{"formula": "bare Co(0001)", "case": "ordered monolayer of the phosphonic acid C11H23O3P (R-PO(OH)2 → RPO3H* + ½ H2, R = undec-10-enyl), 3.17 molecules per nm², 1 per cell", "xc": "optB88-vdW on rev-vdW-DF2 geometries", "remark": "not checked against measurements; uncertain by about 0.2 μB", "ΔM_spin of the FM slab upon adsorption [μB per molecule]": 0.1}
{"formula": "clean Ni(111) single-crystal surface", "case": "ordered monolayer of the thiol C4H10S (R-SH → RS* + ½ H2, R = butyl), 3.85 molecules per nm², 1 per cell", "xc": "BEEF-vdW on rev-vdW-DF2 geometries", "remark": "not checked against measurements; uncertain by about 0.2 μB", "ΔM_spin of the FM slab upon adsorption [μB per molecule]": -0.4}